Calculated properties

compound	space group	case	functional	remark	result
Fe4PdPtB4	P4/m	spins ferromagnetic	PBEsol+SOC	-	near-Fermi-level density of states (DOS, window half-width ≈ 0.4 eV) 0.738 states/eV per atom; largest single-site spin moment (m_max) 1.826 Bohr magnetons; maximum on-site orbital magnetic moment (absolute value) 0.033 Bohr magnetons
O8Ti3V	#71	(100)-plane biaxial strain: +1.5%	WC	-	near-Fermi-level density of states (DOS, window half-width ≈ 0.4 eV) 0.287 states/eV per atom; degree of spin polarisation around EF 90.11 %; largest single-site spin moment (m_max) 0.873 Bohr magnetons
Ba3CaRu2Se9	P-3m1	-	DFT (PBEsol)	-	near-Fermi-level density of states (DOS, window half-width ≈ 0.4 eV) 0.823 states/eV per atom
Sn2Zr	#141	-	MS-PBEl	-	near-Fermi-level density of states (DOS, window half-width ≈ 0.4 eV) 0.416 states/eV per atom
Cr3C	Pnma	-	HSE06 hybrid DFT	-	near-Fermi-level density of states (DOS, window half-width ≈ 0.4 eV) 0.434 states/eV per atom
RuIr2Co	Pmmm	spins parallel	r2SCAN meta-GGA	-	near-Fermi-level density of states (DOS, window half-width ≈ 0.4 eV) 0.952 states/eV per atom; degree of spin polarisation around EF -20.97 %; largest single-site spin moment (m_max) 1.879 Bohr magnetons
NbRe3S4Se4	#187	-	r²SCAN+D3(BJ)	-	near-Fermi-level density of states (DOS, window half-width ≈ 0.4 eV) 0.637 states/eV per atom
Ba4I2STe	#2	-	HSE06 hybrid DFT	-	near-Fermi-level density of states (DOS, window half-width ≈ 0.4 eV) 0.386 states/eV per atom
MoSe10Ta4	#8	-	r2SCAN meta-GGA	-	near-Fermi-level density of states (DOS, window half-width ≈ 0.4 eV) 0.410 states/eV per atom
C4Ge2Hf3Sn3	#25	-	r2SCAN meta-GGA	-	near-Fermi-level density of states (DOS, window half-width ≈ 0.4 eV) 0.257 states/eV per atom
CN2Pd	#194	-	r2SCAN meta-GGA	doubtful: a missing or small moment may come from starting with too little spin, or none	near-Fermi-level density of states (DOS, window half-width ≈ 0.4 eV) 0.327 states/eV per atom
In3Rh	#136	at p = 6 GPa	TASK	-	near-Fermi-level density of states (DOS, window half-width ≈ 0.4 eV) 0.231 states/eV per atom
ordered Pt2Si0.5Ge0.5	#31	-	LAK	-	near-Fermi-level density of states (DOS, window half-width ≈ 0.4 eV) 0.177 states/eV per atom
Ba2O9ScSrTi2	#164	-	HSEsol	-	near-Fermi-level density of states (DOS, window half-width ≈ 0.4 eV) 0.392 states/eV per atom
Al8CoCu4Rh3	#44	-	MS-B86bl	-	near-Fermi-level density of states (DOS, window half-width ≈ 0.4 eV) 0.125 states/eV per atom
La3Ni2Sn7	#65	-1.6% [010] uniaxial strain	DFT (PBEsol)	-	near-Fermi-level density of states (DOS, window half-width ≈ 0.4 eV) 0.421 states/eV per atom; axial stress under uniaxial loading (tensile positive) -2.004 GPa